Simulation summary

NbMo₃Ir₆Co₆ in Imm2 by DFT (r2SCAN) → total magnetic moment per atom 0.46 Bohr magnetons per atom